Compound & Space group & Method & Remark & Result \\
\hline
CoPO$_4$ & I$\bar{4}$, no. 82 & r2SCAN+U & - & calculated least direct gap 1.78 eV \\
TbTmH$_2$Br$_4$ & P$\bar{6}$m2, no. 187 & hybrid DFT (HSE06) & 4f levels left out & calculated least direct gap 4.68 eV \\
La2InN3 & C2/c & hybrid DFT (HSE06) & - & calculated least direct gap 2.61 eV; calculated band gap with spin-orbit coupling 2.61 eV \\
C$_{18}$H$_{16}$FNO & P2$_1$, no. 4 & r2SCAN+rVV10 & - & calculated least direct gap 3.33 eV \\
K3BS3 & P21/c & hybrid DFT (HSE06) & - & calculated least direct gap 3.80 eV; calculated band gap with spin-orbit coupling 3.73 eV \\
CaAsP$_2$ & P$\bar{1}$, no. 2 & hybrid DFT (HSE06) & - & calculated least direct gap 0.36 eV; calculated band gap with spin-orbit coupling 0.36 eV; calculated least direct gap with spin-orbit coupling 0.36 eV \\
Sr$_2$CaUN$_4$ & P2/m, no. 10 & hybrid DFT (HSE06) & - & calculated least direct gap 2.15 eV; calculated band gap with spin-orbit coupling 1.86 eV; calculated least direct gap with spin-orbit coupling 1.98 eV \\
K$_3$La$_3$HfSe$_8$ & R$\bar{3}$m, no. 166 & hybrid DFT (HSE06) & - & calculated least direct gap 2.51 eV; calculated band gap with spin-orbit coupling 2.35 eV; calculated least direct gap with spin-orbit coupling 2.35 eV \\
CeAg₂KCl₈ & P1̄ & hybrid DFT (HSE06) & - & calculated least direct gap 0.48 eV \\
ErI$_2$Br & C2/m, no. 12 & hybrid DFT (HSE06) & 4f levels left out & calculated least direct gap 3.79 eV; calculated band gap with spin-orbit coupling 3.60 eV; calculated least direct gap with spin-orbit coupling 3.65 eV \\
RbClO3 & R3m & DFT (r2SCAN) & - & calculated least direct gap 5.66 eV \\
Ra$_2$NBr & R$\bar{3}$m, no. 166 & hybrid DFT (HSE06) & - & calculated least direct gap 1.83 eV; calculated band gap with spin-orbit coupling 1.47 eV; calculated least direct gap with spin-orbit coupling 1.76 eV \\
Sn2O3 & C2/m & hybrid DFT (HSE06) & - & calculated least direct gap 2.62 eV; calculated band gap with spin-orbit coupling 2.01 eV; calculated least direct gap with spin-orbit coupling 2.61 eV \\
Tl$_2$FeRhO$_6$ & R3, no. 146 & hybrid DFT (HSE06) & - & calculated least direct gap 1.25 eV \\
Tl$_3$SbBr$_6$ & P4$_2$/m, no. 84 & hybrid DFT (HSE06) & - & calculated least direct gap 2.85 eV; calculated band gap with spin-orbit coupling 2.30 eV; calculated least direct gap with spin-orbit coupling 2.48 eV \\
Gd$_2$O$_2$(SO$_4$) & C2/c, no. 15 & hybrid DFT (HSE06) & - & calculated least direct gap 7.05 eV \\